Computed values

Task: estimate the r2SCAN+SOC result for La substituting for Sr (La_Sr) in Sr2TiAlO6 (space group Fm-3m, No. 225) (substitution level 1/8) (remark: doubtful: it includes the strain energy of another functional's geometry).
Answer: substitution energy -3.75 eV

Q: What does MGGAC give for a neutral S vacancy (V_S) in MgPbSSe (space group P2/m, No. 10) (32-atom supercell)?
A: The theoretical largest gap near E_F is 0.895 eV and the theoretical HOMO-LUMO energy gap ΔE_HL is 0.895 eV.